Computed values

* SiC (space group F-43m), S on C's site at the C core of the Lomer edge dislocation, Burgers vector 1/2⟨110⟩, line along ⟨110⟩, glide plane (001), core structure: 5/7 ring, one defect per 12.3 Å of line: HSE06 on r²SCAN geometries (remark: the same calculation in r2SCAN missed its lab check in Si; the crystal between the cell's cores is strongly sheared) Eb to the dislocation (q = +2, Eb > 0 attractive) 1.06 eV